When a neutral yttrium antisite on the hafnium site in MgY₂HfO₆ (magnesium yttrium hafnium oxide) (space group R3, No. 146) (40-atom cell) is calculated with DFT-HSE06, the calculated largest energy gap near the Fermi level is 5.834 eV, the calculated gap between the highest occupied and lowest unoccupied levels is 0.341 eV, the net magnetic moment of the simulation cell (spin only) is 1 Bohr magnetons and the largest atomic spin magnetic moment is 0.235 Bohr magnetons.
We ran OFR2 on ordered Al₀.₁₂₅In₀.₁₂₅Ga₀.₇₅Te₀.₇₅Se₀.₂₅ (space group Cm, No. 8) (remark: doubtful: it includes the strain energy of another functional's geometry) and found that its InGa₃Te₃Se–AlGa₃Te₃Se mixing energy (P3m1 endmembers as reference) is -5.177 meV per atom.